crystal	case	functional	remark	result
clean rutile TiO2 (110) surface	ordered monolayer of the carboxylic acid C19H38O2 (R-COOH → RCOO* + H*, R = octadecyl, H* on a surface anion)	rev-vdW-DF2	not checked against measurements; sensitive to the slab's thickness; a small difference, which magnifies errors	ΔE per added molecule (2.61 → 3.49 molecules/nm², ΔE < 0 favorable) -2.8 eV
unfunctionalized RuAl(110)	ordered monolayer of the amine C4H11N (R-NH2 → RNH2*, R = butyl)	r2SCAN+rVV10 on rev-vdW-DF2 geometries	not checked against measurements; r2SCAN+rVV10's magnetism here may be an artefact; a small difference, which magnifies errors	ΔE per added molecule (3.19 → 3.99 molecules/nm², ΔE < 0 favorable) -1.1 eV; ΔE per added molecule (3.99 → 5.32 molecules/nm², ΔE < 0 favorable) -0.8 eV